the surface reaction MoOF4_ads → MoOF3_ads + F_ads on Mo(110) with 10.7 × 10¹⁴ cm⁻² of preadsorbed CO (1.12 nm² cell) was studied in rev-vdW-DF2 (remark: this method missed its lab check on clean surfaces' barriers; a ligand has nearly left the adsorbed molecule), where its forward barrier Ea,fwd, referenced to the adsorbed reactant equals 0.38 eV.
Within optB88-vdW//rev-vdW-DF2, the reaction Rh(C2H4)2(Cp)* → Rh(C2H4)2* + (Cp)* on Rh(211) precovered with 1.7 (Cp) per nm² (1.78 nm² cell) (remark: the same calculation in rev-vdW-DF2 missed its lab check on clean surfaces' barriers; the layer rearranges into a higher form than its reference, and a lower one may exist; an adsorbate's ring lies on the surface, and has nearly left its metal; an adsorbed state may be short-lived; the saddle has no imaginary mode on a rigid slab; the search may have missed a lower arrangement of the layer; the saddle is mainly another motion than the bond's breaking) is found to have a forward barrier Ea,fwd, referenced to the adsorbed reactant of 0.13 eV.
the reaction Cu(P(CH3)3)* → Cu* + P(CH3)3* on Al/Cu-terminated θ-CuAl2(101) was studied in RPBE//rev-vdW-DF2, where its forward barrier Ea,fwd, referenced to the adsorbed reactant equals 0.77 eV.
Within r²SCAN+rVV10//rev-vdW-DF2, the reaction CH3CH2CH3* → CH3CHCH3* + H* on Al-terminated NiAl(100) (remark: the same calculation in rev-vdW-DF2 missed its lab check) is found to have a forward barrier Ea,fwd, referenced to the adsorbed reactant of 0.92 eV and a TS energy vs. gas-phase reactant of 0.65 eV.
Within rev-vdW-DF2, the reaction Ru(C2H5)Cp(CO)2* → Ru(C2H5)(CO)2* + (Cp)* on Ru(0001) precovered with 5.0 O per nm² (1.59 nm² cell) (remark: this method missed its lab check on clean surfaces' barriers; the barrier may be too high, as the path starts above the reactants' lowest state; DFT didn't follow the whole path) is found to have a forward barrier Ea,fwd, referenced to the adsorbed reactant of 1.06 eV and a TS energy vs. gas-phase reactant of -1.20 eV.
Within rev-vdW-DF2, HCOOH(ad) → COOH(ad) + H(ad) on EtCp/Ir(111) (EtCp precoverage 1.9 × 10¹⁴ cm⁻²) (1.61 nm² cell) (remark: this method missed its lab check on clean surfaces' barriers) is found to have a forward barrier Ea,fwd, referenced to the adsorbed reactant of 0.55 eV and a transition-state energy relative to the separately adsorbed products of 1.20 eV.
the reaction Hf(NH2)F4* → Hf(NH)F4* + H* on Hf/N-terminated HfN(100) was studied in optB88-vdW//rev-vdW-DF2 (remark: the same calculation in rev-vdW-DF2 missed its lab check), where its forward barrier Ea,fwd, referenced to the adsorbed reactant equals 1.33 eV.
the reaction Al(hfac)I* → AlI* + hfac* on Al/Cu-terminated η2-CuAl(001) (axes b < c < a) (hfac: hexafluoroacetylacetonate) was studied in RPBE//rev-vdW-DF2 (remark: the barrier may be too low, as DFT didn't follow the whole path), where its forward barrier Ea,fwd, referenced to the adsorbed reactant equals 1.34 eV.
Within r²SCAN+rVV10//rev-vdW-DF2, the reaction MoCp2* → Mo(cyclo[CCHCHCHCH])(Cp)* + H* on Si-terminated Mo5Si3(110) (remark: the same calculation in rev-vdW-DF2 missed its lab check) is found to have a forward barrier Ea,fwd, referenced to the adsorbed reactant of 0.35 eV.
Within optB88-vdW//rev-vdW-DF2, the reaction Ni(tmeda)* → Ni(CH3N(CH3)CH2CHN(CH3)CH3)* + H* on Ni/Si-terminated NiSi(010) (axes b < a < c) (tmeda: tetramethylethylenediamine) (remark: the same calculation in rev-vdW-DF2 missed its lab check; the barrier may be too low, as DFT didn't follow the whole path; the barrier may be far too high, as the path may not begin at the reactant's lowest pose) is found to have a forward barrier Ea,fwd, referenced to the adsorbed reactant of 1.28 eV.
cleavage of Si2H6* into SiH3SiH2* + H* on a tetragonal MoSi2(112) slab terminated by Si and pre-covered by 1.8 C6H6 per nm² (1.65 nm² cell) was studied in r²SCAN+rVV10//rev-vdW-DF2 (remark: the same calculation in rev-vdW-DF2 missed its lab check on clean surfaces' barriers; DFT didn't follow the whole path), where its forward barrier Ea,fwd, referenced to the adsorbed reactant equals 0.40 eV and its TS energy vs. gas-phase reactant equals -0.08 eV.
Within optB88-vdW//rev-vdW-DF2, the reaction Ti(C6H6)2* → Ti(cyclo[CCHCHCHCHCH])(C6H6)* + H* on Si-terminated C54-TiSi2(111) precovered with 13.2 H per nm² (1.82 nm² cell) (remark: the same calculation in rev-vdW-DF2 missed its lab check on clean surfaces' barriers; the surface itself rearranges; the layer rearranges into a lower form than its reference; the layer has a lower arrangement that the search missed; counts from the reactant's rearranged layer; the search may have missed a lower arrangement of the layer; may include a further rebuilding of the surface) is found to have a forward barrier Ea,fwd, referenced to the adsorbed reactant of 1.03 eV.